Relaxed structures from a DFT study of Ru substituting for Si at the coincidence interface of Si-terminated CoSi2(111) with two sheets of graphene

They can include metastable forms and reference structures, such as a clean host or a free molecule. Learned potentials proposed many of the starting structures, and made any amorphous part.

A periodic cell (C84Co36RuSi71), relaxed in r2SCAN+rVV10 with the first 69 atoms held:
192
Lattice="5.6295 9.7506 0 -11.259 0 0 0 0 20.6422" pbc="T T T"
C -9.938 0.454 15.361
C -2.432 0.453 15.366
C -4.844 0.918 15.366
C -1.091 0.918 15.361
C -7.257 1.382 15.364
C -3.504 1.382 15.369
C -9.669 1.847 15.358
C -5.916 1.847 15.364
C -8.33 2.31 15.364
C -0.823 2.311 15.358
C -3.235 2.775 15.366
C 0.517 2.775 15.361
C -5.648 3.239 15.358
C -1.894 3.239 15.364
C -8.061 3.704 15.366
C -4.308 3.704 15.361
C -6.72 4.168 15.361
C 0.786 4.169 15.366
C -1.627 4.632 15.364
C 2.126 4.632 15.369
C -4.04 5.097 15.358
C -0.287 5.098 15.364
C -6.452 5.561 15.358
C -2.7 5.56 15.364
C -5.112 6.025 15.361
C 2.394 6.025 15.366
C -0.019 6.489 15.358
C 3.735 6.489 15.364
C -2.432 6.954 15.366
C 1.321 6.954 15.361
C -4.844 7.419 15.366
C -1.091 7.419 15.361
C -3.504 7.883 15.369
C 4.002 7.883 15.364
C -5.916 8.348 15.364
C 1.59 8.347 15.358
C -0.823 8.812 15.358
C 2.929 8.811 15.364
C -3.236 9.276 15.366
C 0.517 9.275 15.361
C -1.895 9.74 15.364
C 5.611 9.74 15.358
Si -9.134 0.296 18.769
Si -5.378 0.299 18.769
Si -1.629 0.3 18.769
Si -3.504 3.547 18.769
Si 0.252 3.55 18.769
Si -7.258 3.551 18.769
Si -5.378 6.8 18.769
Si -1.629 6.801 18.769
Si 2.125 6.797 18.769
Co -9.133 2.464 19.424
Co -5.382 2.466 19.424
Co -1.626 2.467 19.424
Co -7.255 5.717 19.424
Co -3.503 5.714 19.424
Co 0.248 5.716 19.424
Co -5.382 8.966 19.424
Co -1.626 8.968 19.424
Co 2.126 8.964 19.424
Si -7.257 1.382 20.189
Si -3.504 1.382 20.186
Si 0.249 1.382 20.189
Si -5.38 4.632 20.189
Si -1.627 4.632 20.189
Si 2.126 4.632 20.186
Si -3.504 7.883 20.186
Si 0.249 7.883 20.189
Si 4.002 7.883 20.189
Si -9.134 2.469 1.068
Si -5.375 2.468 1.068
Si -1.633 2.468 1.068
Si -7.256 5.716 1.068
Si -3.504 5.709 1.068
Si 0.247 5.714 1.069
Si -5.385 8.963 1.068
Si -1.624 8.963 1.068
Si 2.125 8.965 1.068
Co -7.254 1.383 1.844
Co -3.504 1.383 1.843
Co 0.247 1.383 1.845
Co -5.379 4.631 1.845
Co -1.63 4.63 1.846
Co 2.126 4.633 1.848
Co -3.504 7.88 1.843
Co 0.249 7.881 1.851
Co 4.001 7.882 1.852
Si -9.133 0.299 2.569
Si -5.381 0.3 2.581
Si -1.628 0.3 2.584
Si -7.256 3.547 2.581
Si -3.506 3.546 2.632
Si 0.247 3.547 2.583
Si -5.378 6.797 2.584
Si -1.63 6.797 2.584
Si 2.124 6.797 2.592
Si -7.264 1.375 4.144
Si -3.511 1.377 4.13
Si 0.241 1.375 4.144
Si -5.387 4.624 4.131
Si -1.636 4.625 4.132
Si 2.117 4.625 4.149
Si -3.512 7.874 4.143
Si 0.241 7.876 4.151
Si 3.995 7.875 4.151
Co -9.141 0.291 4.868
Co -5.383 0.297 4.89
Co -1.64 0.296 4.892
Co -7.259 3.544 4.89
Co -3.511 3.542 4.94
Co 0.235 3.544 4.89
Co -5.386 6.785 4.892
Co -1.637 6.786 4.892
Co 2.118 6.792 4.903
Si -9.141 2.454 5.654
Si -5.397 2.454 5.663
Si -1.625 2.453 5.665
Si -7.259 5.706 5.668
Si -3.51 5.72 5.665
Si 0.238 5.706 5.668
Si -5.383 8.962 5.655
Si -1.638 8.962 5.654
Si 2.117 8.965 5.668
Si -9.142 0.291 7.16
Si -5.407 0.275 7.191
Si -1.618 0.273 7.193
Si -7.289 3.534 7.191
Si 0.263 3.535 7.191
Si -5.395 6.815 7.192
Si -1.63 6.815 7.193
Si 2.118 6.792 7.196
Ru -3.512 3.541 7.275
Co -9.143 2.44 7.945
Co -5.417 2.442 7.945
Co -1.608 2.441 7.947
Co -3.513 5.739 7.947
Co -5.374 8.966 7.947
Co -1.651 8.967 7.946
Co -7.274 5.712 7.955
Co 0.249 5.713 7.955
Co 2.116 8.949 7.955
Si -3.513 1.331 8.58
Si -7.264 1.375 8.616
Si 0.24 1.375 8.612
Si -5.427 4.648 8.581
Si -1.597 4.647 8.587
Si 2.117 4.602 8.59
Si -3.512 7.873 8.61
Si 0.221 7.885 8.591
Si 4.011 7.885 8.598
C -6.249 0.428 11.997
C -2.496 0.428 11.998
C -8.663 0.893 12
C -4.909 0.892 11.995
C -7.322 1.357 11.992
C 0.185 1.357 12.005
C -9.734 1.822 12.005
C -2.228 1.822 11.995
C -4.642 2.285 11.991
C -0.888 2.286 12
C -7.053 2.751 11.993
C -3.301 2.75 11.989
C -5.714 3.214 11.993
C 1.793 3.214 12
C -8.126 3.679 11.997
C -0.619 3.678 11.993
C -3.033 4.143 11.987
C 0.721 4.142 11.996
C -5.445 4.608 11.995
C -1.692 4.607 11.985
C -7.858 5.072 11.997
C -4.104 5.072 11.993
C -6.518 5.536 12
C 0.988 5.536 11.996
C -1.424 6.001 11.993
C 2.329 6 11.995
C -3.836 6.465 11.997
C -0.084 6.464 11.999
C -6.249 6.928 11.996
C -2.496 6.929 11.998
C -4.909 7.393 11.999
C 2.596 7.393 11.994
C 0.184 7.858 12.002
C 3.937 7.857 11.992
C -2.228 8.323 12.003
C 1.525 8.322 12
C -4.642 8.786 12.004
C -0.889 8.786 12.004
C -3.301 9.251 12.002
C 4.206 9.251 11.998
C 1.793 9.714 11.999
C 5.546 9.714 12.006

A slab (C84Co36RuSi71), relaxed in r2SCAN+rVV10 with the first 69 atoms held:
192
Lattice="5.6295 9.7506 0 -11.259 0 0 0 0 30.24" pbc="T T F"
C -9.938 0.454 9.83
C -2.432 0.453 9.834
C -4.844 0.918 9.834
C -1.091 0.918 9.83
C -7.257 1.382 9.833
C -3.504 1.382 9.837
C -9.669 1.847 9.827
C -5.916 1.847 9.832
C -8.33 2.31 9.832
C -0.823 2.311 9.827
C -3.235 2.775 9.834
C 0.517 2.775 9.83
C -5.648 3.239 9.827
C -1.894 3.239 9.832
C -8.061 3.704 9.834
C -4.308 3.704 9.83
C -6.72 4.168 9.83
C 0.786 4.169 9.834
C -1.627 4.632 9.833
C 2.126 4.632 9.837
C -4.04 5.097 9.827
C -0.287 5.098 9.832
C -6.452 5.561 9.827
C -2.7 5.56 9.832
C -5.112 6.025 9.83
C 2.394 6.025 9.834
C -0.019 6.489 9.827
C 3.735 6.489 9.832
C -2.432 6.954 9.834
C 1.321 6.954 9.83
C -4.844 7.419 9.834
C -1.091 7.419 9.83
C -3.504 7.883 9.837
C 4.002 7.883 9.833
C -5.916 8.348 9.832
C 1.59 8.347 9.827
C -0.823 8.812 9.827
C 2.929 8.811 9.832
C -3.236 9.276 9.834
C 0.517 9.275 9.83
C -1.895 9.74 9.832
C 5.611 9.74 9.827
Si -9.134 0.296 13.237
Si -5.378 0.299 13.237
Si -1.629 0.3 13.237
Si -3.504 3.547 13.237
Si 0.252 3.55 13.237
Si -7.258 3.551 13.237
Si -5.378 6.8 13.237
Si -1.629 6.801 13.237
Si 2.125 6.797 13.237
Co -9.133 2.464 13.892
Co -5.382 2.466 13.892
Co -1.626 2.467 13.892
Co -7.255 5.717 13.892
Co -3.503 5.714 13.892
Co 0.248 5.716 13.892
Co -5.382 8.966 13.892
Co -1.626 8.968 13.892
Co 2.126 8.964 13.892
Si -7.257 1.382 14.658
Si -3.504 1.382 14.655
Si 0.249 1.382 14.657
Si -5.38 4.632 14.657
Si -1.627 4.632 14.658
Si 2.126 4.632 14.655
Si -3.504 7.883 14.655
Si 0.249 7.883 14.657
Si 4.002 7.883 14.658
C -6.16 0.429 6.457
C -2.407 0.429 6.457
C -8.572 0.893 6.457
C -4.82 0.893 6.457
C -7.232 1.357 6.458
C 0.274 1.357 6.457
C -9.645 1.822 6.457
C -2.139 1.822 6.457
C -4.551 2.286 6.457
C -0.798 2.286 6.457
C -6.964 2.75 6.457
C -3.211 2.75 6.457
C -9.377 3.215 6.457
C -5.624 3.215 6.457
C -8.036 3.679 6.457
C -0.53 3.679 6.457
C -2.943 4.143 6.457
C 0.81 4.143 6.457
C -5.356 4.608 6.457
C -1.603 4.607 6.457
C -7.768 5.072 6.457
C -4.015 5.072 6.457
C -6.428 5.536 6.457
C 1.078 5.536 6.457
C -1.334 6.001 6.457
C 2.418 6 6.457
C -3.747 6.465 6.457
C 0.006 6.465 6.457
C -6.16 6.929 6.457
C -2.407 6.929 6.457
C -4.819 7.393 6.457
C 2.687 7.393 6.457
C 0.274 7.858 6.457
C 4.027 7.858 6.457
C -2.139 8.322 6.457
C 1.614 8.322 6.457
C -4.551 8.787 6.457
C -0.798 8.786 6.457
C -3.211 9.251 6.457
C 4.295 9.251 6.457
C -5.624 9.715 6.457
C 1.882 9.715 6.457
Si -9.134 2.468 16.177
Si -5.387 2.467 16.177
Si -1.622 2.468 16.178
Si -7.26 5.713 16.176
Si -3.504 5.709 16.177
Si 0.251 5.714 16.177
Si -5.386 8.968 16.177
Si -1.624 8.968 16.177
Si 2.125 8.957 16.177
Co -3.505 1.38 16.939
Co -3.505 7.881 16.931
Co -7.262 1.383 16.965
Co 0.253 1.383 16.963
Co -5.385 4.633 16.964
Co -1.623 4.633 16.965
Co 2.126 4.632 16.964
Co 0.247 7.877 16.964
Co 4.002 7.877 16.965
Si -9.135 0.308 17.709
Si -5.379 0.299 17.682
Si -1.631 0.3 17.682
Si -3.504 3.544 17.681
Si -7.263 3.551 17.707
Si 0.254 3.55 17.707
Si -5.391 6.791 17.71
Si -1.619 6.792 17.71
Si 2.124 6.792 17.707
Si -3.51 7.876 19.149
Si -3.512 1.374 19.227
Si -7.276 1.39 19.259
Si 0.252 1.389 19.258
Si -5.407 4.626 19.259
Si -1.616 4.626 19.259
Si 2.117 4.624 19.261
Si 0.249 7.857 19.258
Si 3.987 7.856 19.259
Co -9.142 0.274 20.029
Co -5.367 0.304 19.981
Co -1.658 0.302 19.981
Co -7.276 3.547 20.027
Co -3.512 3.515 19.981
Co 0.252 3.546 20.027
Co -5.372 6.8 20.029
Co -1.65 6.8 20.029
Co 2.117 6.779 20.027
Si -3.512 5.592 20.716
Si -5.488 9.015 20.716
Si -1.536 9.015 20.715
Si -9.141 2.451 20.803
Si -5.39 2.459 20.758
Si -1.633 2.458 20.759
Si -7.259 5.712 20.802
Si 0.235 5.71 20.803
Si 2.117 8.956 20.758
Ru -3.511 7.875 21.579
Si -5.399 0.285 22.301
Si -1.625 0.285 22.302
Si -7.271 3.544 22.329
Si 0.246 3.543 22.329
Si -3.512 3.552 22.301
Si 2.117 6.783 22.329
Si -9.143 0.388 22.387
Si -5.473 6.743 22.387
Si -1.551 6.742 22.388
Co -1.648 2.449 23.034
Co -5.377 2.45 23.034
Co -3.513 5.698 23.025
Co -5.397 8.962 23.027
Co -1.628 8.963 23.027
Co 2.117 8.97 23.032
Co -9.142 2.474 23.132
Co -7.28 5.698 23.131
Co 0.255 5.698 23.131
Si -7.206 1.389 23.707
Si -3.514 1.373 23.672
Si 0.181 1.389 23.708
Si -5.374 4.565 23.705
Si -1.653 4.565 23.706
Si 0.284 7.917 23.706
Si 3.95 7.916 23.706
Si 2.117 4.624 23.8

A slab (C84Co36RuSi71), relaxed in r2SCAN+rVV10 with the first 69 atoms held:
192
Lattice="5.6295 9.7506 0 -11.259 0 0 0 0 30.24" pbc="T T F"
C -9.938 0.454 9.83
C -2.432 0.453 9.834
C -4.844 0.918 9.834
C -1.091 0.918 9.83
C -7.257 1.382 9.833
C -3.504 1.382 9.837
C -9.669 1.847 9.827
C -5.916 1.847 9.832
C -8.33 2.31 9.832
C -0.823 2.311 9.827
C -3.235 2.775 9.834
C 0.517 2.775 9.83
C -5.648 3.239 9.827
C -1.894 3.239 9.832
C -8.061 3.704 9.834
C -4.308 3.704 9.83
C -6.72 4.168 9.83
C 0.786 4.169 9.834
C -1.627 4.632 9.833
C 2.126 4.632 9.837
C -4.04 5.097 9.827
C -0.287 5.098 9.832
C -6.452 5.561 9.827
C -2.7 5.56 9.832
C -5.112 6.025 9.83
C 2.394 6.025 9.834
C -0.019 6.489 9.827
C 3.735 6.489 9.832
C -2.432 6.954 9.834
C 1.321 6.954 9.83
C -4.844 7.419 9.834
C -1.091 7.419 9.83
C -3.504 7.883 9.837
C 4.002 7.883 9.833
C -5.916 8.348 9.832
C 1.59 8.347 9.827
C -0.823 8.812 9.827
C 2.929 8.811 9.832
C -3.236 9.276 9.834
C 0.517 9.275 9.83
C -1.895 9.74 9.832
C 5.611 9.74 9.827
Si -9.134 0.296 13.237
Si -5.378 0.299 13.237
Si -1.629 0.3 13.237
Si -3.504 3.547 13.237
Si 0.252 3.55 13.237
Si -7.258 3.551 13.237
Si -5.378 6.8 13.237
Si -1.629 6.801 13.237
Si 2.125 6.797 13.237
Co -9.133 2.464 13.892
Co -5.382 2.466 13.892
Co -1.626 2.467 13.892
Co -7.255 5.717 13.892
Co -3.503 5.714 13.892
Co 0.248 5.716 13.892
Co -5.382 8.966 13.892
Co -1.626 8.968 13.892
Co 2.126 8.964 13.892
Si -7.257 1.382 14.658
Si -3.504 1.382 14.655
Si 0.249 1.382 14.657
Si -5.38 4.632 14.657
Si -1.627 4.632 14.658
Si 2.126 4.632 14.655
Si -3.504 7.883 14.655
Si 0.249 7.883 14.657
Si 4.002 7.883 14.658
C -3.753 0.027 6.458
C -0.001 0.027 6.458
C -6.166 0.491 6.458
C -2.413 0.491 6.458
C -8.579 0.956 6.458
C -4.826 0.956 6.458
C -7.238 1.42 6.458
C 0.268 1.42 6.458
C -9.651 1.884 6.458
C -2.145 1.884 6.458
C -4.558 2.349 6.458
C -0.805 2.349 6.458
C -6.97 2.813 6.458
C -3.217 2.813 6.458
C -5.63 3.277 6.458
C 1.876 3.277 6.458
C -8.043 3.741 6.458
C -0.536 3.741 6.458
C -2.949 4.206 6.458
C 0.804 4.206 6.458
C -5.362 4.67 6.458
C -1.609 4.67 6.458
C -7.774 5.134 6.458
C -4.022 5.134 6.458
C -6.434 5.599 6.458
C 1.072 5.599 6.458
C -1.341 6.063 6.458
C 2.412 6.063 6.458
C -3.753 6.527 6.458
C -0.001 6.527 6.458
C -6.166 6.992 6.458
C -2.413 6.992 6.458
C -4.826 7.456 6.458
C 2.68 7.456 6.458
C 0.268 7.92 6.458
C 4.021 7.92 6.458
C -2.145 8.385 6.458
C 1.608 8.385 6.458
C -4.558 8.849 6.458
C -0.805 8.849 6.458
C -3.217 9.313 6.458
C 4.289 9.313 6.458
Si -1.627 2.465 16.081
Si -9.128 2.455 16.177
Si -5.385 2.457 16.177
Si -7.256 5.716 16.157
Si -3.495 5.724 16.176
Si 0.242 5.725 16.177
Si -5.369 8.968 16.177
Si -1.626 8.967 16.175
Si 2.116 8.967 16.177
Co -7.257 1.379 16.962
Co -3.498 1.385 16.982
Co 0.244 1.386 16.985
Co -5.404 4.648 16.966
Co -1.626 4.624 16.987
Co 2.15 4.646 16.964
Co -3.5 7.883 16.959
Co 0.247 7.884 16.961
Co 4.003 7.852 16.967
Si -1.628 0.182 17.664
Si -9.133 0.298 17.706
Si -5.38 0.299 17.705
Si -7.257 3.544 17.703
Si -3.605 3.605 17.665
Si 0.35 3.606 17.666
Si -5.374 6.802 17.706
Si -1.626 6.799 17.706
Si 2.121 6.801 17.705
Ru -1.629 2.462 18.467
Si -3.592 1.329 19.347
Si -7.262 1.381 19.26
Si -5.353 4.608 19.293
Si 2.091 4.609 19.293
Si -3.513 7.873 19.258
Si 0.249 7.874 19.26
Si 3.997 7.914 19.293
Si 0.329 1.33 19.351
Si -1.631 4.722 19.353
Co -9.102 0.27 20.025
Co -5.421 0.272 20.026
Co -1.633 0.348 20.041
Co -3.463 3.516 20.041
Co 0.203 3.518 20.041
Co -7.261 3.55 20.006
Co -5.391 6.791 20.008
Co -1.632 6.836 20.025
Co 2.127 6.79 20.007
Si -9.116 2.46 20.784
Si -5.406 2.461 20.784
Si -7.261 5.71 20.788
Si -3.52 5.727 20.784
Si 0.256 5.727 20.785
Si -5.377 8.942 20.785
Si 2.111 8.941 20.784
Si -1.632 8.96 20.839
Si -1.633 0.197 22.282
Si -9.124 0.284 22.329
Si -5.4 0.285 22.329
Si -7.262 3.539 22.317
Si -3.591 3.59 22.282
Si 0.327 3.59 22.284
Si -5.382 6.794 22.318
Si -1.631 6.809 22.329
Si 2.118 6.795 22.317
Co -1.632 2.459 22.355
Co -9.139 2.461 23.077
Co -5.384 2.463 23.076
Co -7.262 5.708 23.074
Co -3.51 5.706 23.075
Co 0.247 5.705 23.077
Co -5.39 8.958 23.076
Co -1.632 8.959 23.12
Co 2.124 8.959 23.075
Si -3.435 1.418 23.499
Si 0.172 1.418 23.5
Si -1.632 4.541 23.5
Si -5.393 4.63 23.739
Si 2.129 4.629 23.74
Si 3.996 7.867 23.738
Si -7.261 1.385 23.753
Si -3.517 7.872 23.753
Si 0.253 7.87 23.754

A slab (C84Co36RuSi71), relaxed in r2SCAN+rVV10 with the first 69 atoms held:
192
Lattice="5.6295 9.7506 0 -11.259 0 0 0 0 30.24" pbc="T T F"
C -9.938 0.454 9.83
C -2.432 0.453 9.834
C -4.844 0.918 9.834
C -1.091 0.918 9.83
C -7.257 1.382 9.833
C -3.504 1.382 9.837
C -9.669 1.847 9.827
C -5.916 1.847 9.832
C -8.33 2.31 9.832
C -0.823 2.311 9.827
C -3.235 2.775 9.834
C 0.517 2.775 9.83
C -5.648 3.239 9.827
C -1.894 3.239 9.832
C -8.061 3.704 9.834
C -4.308 3.704 9.83
C -6.72 4.168 9.83
C 0.786 4.169 9.834
C -1.627 4.632 9.833
C 2.126 4.632 9.837
C -4.04 5.097 9.827
C -0.287 5.098 9.832
C -6.452 5.561 9.827
C -2.7 5.56 9.832
C -5.112 6.025 9.83
C 2.394 6.025 9.834
C -0.019 6.489 9.827
C 3.735 6.489 9.832
C -2.432 6.954 9.834
C 1.321 6.954 9.83
C -4.844 7.419 9.834
C -1.091 7.419 9.83
C -3.504 7.883 9.837
C 4.002 7.883 9.833
C -5.916 8.348 9.832
C 1.59 8.347 9.827
C -0.823 8.812 9.827
C 2.929 8.811 9.832
C -3.236 9.276 9.834
C 0.517 9.275 9.83
C -1.895 9.74 9.832
C 5.611 9.74 9.827
Si -9.134 0.296 13.237
Si -5.378 0.299 13.237
Si -1.629 0.3 13.237
Si -3.504 3.547 13.237
Si 0.252 3.55 13.237
Si -7.258 3.551 13.237
Si -5.378 6.8 13.237
Si -1.629 6.801 13.237
Si 2.125 6.797 13.237
Co -9.133 2.464 13.892
Co -5.382 2.466 13.892
Co -1.626 2.467 13.892
Co -7.255 5.717 13.892
Co -3.503 5.714 13.892
Co 0.248 5.716 13.892
Co -5.382 8.966 13.892
Co -1.626 8.968 13.892
Co 2.126 8.964 13.892
Si -7.257 1.382 14.658
Si -3.504 1.382 14.655
Si 0.249 1.382 14.657
Si -5.38 4.632 14.657
Si -1.627 4.632 14.658
Si 2.126 4.632 14.655
Si -3.504 7.883 14.655
Si 0.249 7.883 14.657
Si 4.002 7.883 14.658
C -6.351 0.399 6.458
C -2.598 0.399 6.46
C -8.763 0.864 6.459
C -5.01 0.864 6.459
C -7.423 1.328 6.459
C 0.083 1.328 6.46
C -9.836 1.792 6.459
C -2.329 1.792 6.46
C -4.742 2.257 6.459
C -0.989 2.256 6.46
C -7.155 2.721 6.458
C -3.402 2.721 6.459
C -5.815 3.185 6.458
C 1.692 3.185 6.459
C -8.227 3.649 6.459
C -0.721 3.649 6.459
C -3.134 4.114 6.459
C 0.619 4.114 6.459
C -5.546 4.578 6.458
C -1.794 4.578 6.459
C -7.959 5.042 6.458
C -4.206 5.042 6.459
C -6.619 5.507 6.459
C 0.887 5.507 6.458
C -1.525 5.971 6.458
C 2.228 5.971 6.459
C -3.938 6.435 6.459
C -0.185 6.435 6.458
C -6.351 6.9 6.459
C -2.598 6.9 6.459
C -5.01 7.364 6.459
C 2.496 7.364 6.459
C 0.083 7.828 6.458
C 3.836 7.828 6.46
C -2.33 8.293 6.459
C 1.423 8.293 6.459
C -4.742 8.757 6.459
C -0.989 8.757 6.458
C -3.402 9.221 6.459
C 4.104 9.221 6.46
C 1.692 9.685 6.459
C 5.444 9.685 6.46
Si -9.14 2.463 16.175
Si -5.373 2.464 16.175
Si -1.627 2.466 16.174
Si -7.257 5.714 16.174
Si -3.5 5.71 16.175
Si 0.244 5.71 16.175
Si -5.383 8.972 16.176
Si -1.626 8.966 16.18
Si 2.129 8.972 16.176
Co -7.257 1.389 16.958
Co -3.496 1.385 16.968
Co 0.243 1.384 16.97
Co -5.381 4.632 16.955
Co -1.628 4.625 16.97
Co 2.125 4.632 16.954
Co -3.508 7.879 16.956
Co 0.255 7.878 16.957
Co 4.004 7.88 16.955
Si -9.128 0.295 17.689
Si -5.385 0.295 17.688
Si -1.628 0.28 17.711
Si -7.258 3.55 17.692
Si -3.519 3.555 17.711
Si 0.261 3.555 17.71
Si -5.381 6.797 17.693
Si -1.627 6.805 17.689
Si 2.128 6.798 17.692
Si -7.264 1.369 19.26
Si -3.521 1.368 19.251
Si 0.253 1.367 19.253
Si -5.37 4.614 19.261
Si -1.634 4.636 19.253
Si 2.102 4.614 19.261
Si -3.509 7.875 19.258
Si 0.238 7.875 19.259
Si 3.995 7.895 19.261
Co -9.145 0.292 19.995
Co -5.382 0.293 19.994
Co -1.634 0.301 20.032
Co -7.264 3.54 19.991
Co -3.501 3.535 20.032
Co 0.232 3.534 20.03
Co -5.387 6.791 19.99
Co -1.635 6.786 19.995
Co 2.119 6.791 19.99
Si -9.123 2.461 20.772
Si -5.404 2.461 20.772
Ru -1.634 2.457 20.836
Si -7.263 5.707 20.757
Si -3.522 5.72 20.772
Si 0.254 5.72 20.772
Si -5.382 8.941 20.772
Si 2.113 8.941 20.772
Si -1.634 8.958 20.773
Si -9.146 0.291 22.295
Si -5.383 0.293 22.293
Si -7.264 3.535 22.298
Si -5.385 6.791 22.298
Si -1.634 6.783 22.295
Si 2.114 6.792 22.298
Si -1.636 0.277 22.352
Si -3.522 3.546 22.352
Si 0.253 3.545 22.35
Co -7.265 5.705 23.035
Co -9.143 2.452 23.057
Co -5.385 2.452 23.058
Co -1.634 2.456 23.137
Co -3.508 5.705 23.058
Co 0.238 5.704 23.057
Co -5.387 8.959 23.059
Co -1.635 8.955 23.061
Co 2.116 8.96 23.058
Si -7.264 1.373 23.716
Si -5.401 4.63 23.711
Si 2.131 4.629 23.711
Si -3.513 7.872 23.716
Si 0.243 7.87 23.716
Si 3.993 7.858 23.71
Si -3.525 1.364 23.772
Si 0.256 1.363 23.772
Si -1.635 4.639 23.771

A slab (C84Co36Si72), relaxed in r2SCAN+rVV10 with the first 69 atoms held:
192
Lattice="5.6295 9.7506 0 -11.259 0 0 0 0 30.24" pbc="T T F"
C -9.938 0.454 9.83
C -2.432 0.453 9.834
C -4.844 0.918 9.834
C -1.091 0.918 9.83
C -7.257 1.382 9.833
C -3.504 1.382 9.837
C -9.669 1.847 9.827
C -5.916 1.847 9.832
C -8.33 2.31 9.832
C -0.823 2.311 9.827
C -3.235 2.775 9.834
C 0.517 2.775 9.83
C -5.648 3.239 9.827
C -1.894 3.239 9.832
C -8.061 3.704 9.834
C -4.308 3.704 9.83
C -6.72 4.168 9.83
C 0.786 4.169 9.834
C -1.627 4.632 9.833
C 2.126 4.632 9.837
C -4.04 5.097 9.827
C -0.287 5.098 9.832
C -6.452 5.561 9.827
C -2.7 5.56 9.832
C -5.112 6.025 9.83
C 2.394 6.025 9.834
C -0.019 6.489 9.827
C 3.735 6.489 9.832
C -2.432 6.954 9.834
C 1.321 6.954 9.83
C -4.844 7.419 9.834
C -1.091 7.419 9.83
C -3.504 7.883 9.837
C 4.002 7.883 9.833
C -5.916 8.348 9.832
C 1.59 8.347 9.827
C -0.823 8.812 9.827
C 2.929 8.811 9.832
C -3.236 9.276 9.834
C 0.517 9.275 9.83
C -1.895 9.74 9.832
C 5.611 9.74 9.827
Si -9.134 0.296 13.237
Si -5.378 0.299 13.237
Si -1.629 0.3 13.237
Si -3.504 3.547 13.237
Si 0.252 3.55 13.237
Si -7.258 3.551 13.237
Si -5.378 6.8 13.237
Si -1.629 6.801 13.237
Si 2.125 6.797 13.237
Co -9.133 2.464 13.892
Co -5.382 2.466 13.892
Co -1.626 2.467 13.892
Co -7.255 5.717 13.892
Co -3.503 5.714 13.892
Co 0.248 5.716 13.892
Co -5.382 8.966 13.892
Co -1.626 8.968 13.892
Co 2.126 8.964 13.892
Si -7.257 1.382 14.658
Si -3.504 1.382 14.655
Si 0.249 1.382 14.657
Si -5.38 4.632 14.657
Si -1.627 4.632 14.658
Si 2.126 4.632 14.655
Si -3.504 7.883 14.655
Si 0.249 7.883 14.657
Si 4.002 7.883 14.658
C -7.518 0.014 6.463
C -3.766 0.014 6.463
C -9.931 0.479 6.463
C -6.178 0.479 6.463
C -8.591 0.943 6.463
C -1.085 0.943 6.463
C -3.497 1.407 6.463
C 0.256 1.407 6.463
C -5.91 1.872 6.463
C -2.157 1.871 6.463
C -8.323 2.336 6.463
C -4.57 2.336 6.463
C -6.982 2.8 6.463
C 0.524 2.8 6.463
C -1.889 3.264 6.463
C 1.864 3.264 6.463
C -4.302 3.729 6.463
C -0.549 3.729 6.463
C -6.714 4.193 6.463
C -2.961 4.193 6.463
C -5.374 4.657 6.463
C 2.132 4.657 6.463
C -7.787 5.122 6.463
C -0.28 5.122 6.463
C -2.693 5.586 6.463
C 1.06 5.586 6.463
C -5.106 6.05 6.463
C -1.353 6.05 6.463
C -3.766 6.515 6.463
C 3.741 6.515 6.463
C -6.178 6.979 6.463
C 1.328 6.979 6.463
C -1.085 7.443 6.463
C 2.668 7.443 6.463
C -3.497 7.908 6.463
C 0.255 7.907 6.463
C -5.91 8.372 6.463
C -2.157 8.372 6.463
C -4.57 8.836 6.463
C 2.936 8.836 6.463
C 0.524 9.3 6.463
C 4.277 9.3 6.463
Si -9.134 2.464 16.178
Si -5.381 2.465 16.178
Si -1.627 2.465 16.178
Si -7.257 5.715 16.178
Si -3.504 5.714 16.178
Si 0.249 5.715 16.178
Si -5.381 8.965 16.178
Si -1.627 8.965 16.178
Si 2.125 8.964 16.178
Co -7.257 1.382 16.955
Co -3.504 1.381 16.953
Co 0.249 1.381 16.954
Co -5.38 4.631 16.954
Co -1.627 4.631 16.955
Co 2.126 4.631 16.953
Co -3.504 7.882 16.953
Co 0.249 7.882 16.954
Co 4.002 7.882 16.955
Si -9.133 0.298 17.686
Si -5.38 0.298 17.687
Si -1.627 0.298 17.687
Si -7.257 3.548 17.687
Si -3.504 3.548 17.687
Si 0.25 3.548 17.687
Si -5.38 6.798 17.686
Si -1.627 6.799 17.686
Si 2.126 6.798 17.687
Si -7.267 1.373 19.256
Si -3.514 1.373 19.254
Si 0.238 1.373 19.256
Si -5.391 4.622 19.256
Si -1.638 4.622 19.256
Si 2.115 4.622 19.255
Si -3.514 7.873 19.255
Si 0.239 7.873 19.256
Si 3.991 7.873 19.256
Co -9.144 0.289 19.987
Co -5.39 0.289 19.988
Co -1.638 0.289 19.988
Co -7.267 3.539 19.989
Co -3.514 3.539 19.989
Co 0.239 3.539 19.989
Co -5.391 6.789 19.988
Co -1.638 6.789 19.987
Co 2.115 6.789 19.989
Si -9.143 2.456 20.762
Si -5.39 2.456 20.762
Si -1.637 2.456 20.762
Si -7.267 5.706 20.762
Si -3.514 5.706 20.761
Si 0.239 5.706 20.762
Si -5.39 8.956 20.761
Si -1.637 8.957 20.76
Si 2.116 8.957 20.762
Si -9.144 0.289 22.289
Si -5.391 0.288 22.29
Si -1.638 0.288 22.29
Si -7.268 3.538 22.29
Si -3.514 3.538 22.29
Si 0.238 3.538 22.29
Si -5.392 6.788 22.29
Si -1.638 6.788 22.289
Si 2.115 6.788 22.29
Co -9.144 2.454 23.045
Co -5.392 2.454 23.045
Co -1.638 2.454 23.045
Co -7.268 5.704 23.045
Co -3.515 5.704 23.043
Co 0.238 5.704 23.045
Co -5.391 8.954 23.043
Co -1.638 8.954 23.042
Co 2.115 8.954 23.045
Si -7.268 1.37 23.7
Si -3.515 1.37 23.701
Si 0.238 1.37 23.7
Si -5.391 4.621 23.7
Si -1.639 4.621 23.701
Si 2.114 4.621 23.701
Si -3.515 7.871 23.697
Si 0.237 7.871 23.7
Si 3.991 7.871 23.7
